Calculated properties

| crystal | symmetry | case | method | result |
|---|---|---|---|---|
| ordered In₀.₃₇₅Al₀.₆₂₅P₀.₇₅As₀.₂₅ | R3m | - | HSE06 | calculated smallest direct gap 1.781 eV; hole mass (harmonic mean over directions) 0.307 m_e |
| PbAgSeF | P4/nmm | -1.5% biaxial strain in the (001) plane, other dimensions held | HISS | calculated smallest direct gap 2.792 eV |